{"formula": "amorphous In-Ga-Zn oxide (In:Ga:Zn = 5:1:3)", "case": "O atom (bonded to 3 In and 1 Zn; to 2 In and 2 Zn without the defect; 2.19 Å from the defect) at an O vacancy (charge +2; the missing O was bonded to 2 In and 2 Zn; nearest metals In at 2.1 Å, Zn at 2.2 Å, In at 2.6 Å, Zn at 2.8 Å and In at 3.4 Å)", "xc": "DFT (r2SCAN)", "remark": "not checked against measurements; a learned potential made the glass; without the cell's charged background, about 0.2 eV higher per unit of positive charge; with the core hole its sign may differ", "initial-state ΔBE(O 1s) vs. the O mean in the defect-free film [eV]": 0.48, "defect-induced initial-state shift in the O 1s binding energy of the same atom [eV]": 0.23}
{"formula": "amorphous indium-gallium oxide (2:1 In:Ga)", "case": "O atom (bonded to 2 In and 2 Ga; 3.70 Å from the defect) at an O vacancy (charge +2; the missing O was bonded to 3 In and 1 Ga; nearest metals Ga at 1.8 Å, In at 2.1 Å, In at 2.1 Å, In at 2.6 Å and Ga at 3.8 Å)", "xc": "DFT (r2SCAN)", "remark": "not checked against measurements; a learned potential made the glass; includes a lasting rearrangement of the glass; without the cell's charged background, about 0.2 eV higher per unit of positive charge; with the core hole its sign may differ", "initial-state ΔBE(O 1s) vs. the O mean in the defect-free film [eV]": 0.43, "defect-induced initial-state shift in the O 1s binding energy of the same atom [eV]": 0.03}
{"formula": "amorphous indium-zinc oxide (5:1 In:Zn)", "case": "O atom (bonded to 2 In and 1 Zn; 3.63 Å from the defect) at an O vacancy holding two H (charge 0; as two H on metals; the missing O was bonded to 3 In; nearest metals In at 2.0 Å, In at 2.3 Å, In at 2.5 Å, Zn at 2.9 Å and In at 3.4 Å)", "xc": "DFT (r2SCAN)", "remark": "not checked against measurements; a learned potential made the glass; with the core hole its sign may differ", "initial-state ΔBE(O 1s) vs. the O mean in the defect-free film [eV]": 0.01, "defect-induced initial-state shift in the O 1s binding energy of the same atom [eV]": -0.27}
{"formula": "amorphous indium-zinc oxide (1:2 In:Zn)", "case": "O atom (bonded to 3 In and 1 Zn; 3.23 Å from the defect) at interstitial H (charge +1; as a hydroxyl; nearest metals Zn at 2.2 Å, Zn at 2.5 Å, In at 2.6 Å, In at 2.6 Å and In at 2.8 Å)", "xc": "DFT (r2SCAN)", "remark": "not checked against measurements; a learned potential made the glass; without the cell's charged background, about 0.2 eV higher per unit of positive charge; with the core hole its sign may differ", "initial-state ΔBE(O 1s) vs. the O mean in the defect-free film [eV]": -0.11, "defect-induced initial-state shift in the O 1s binding energy of the same atom [eV]": 0.26}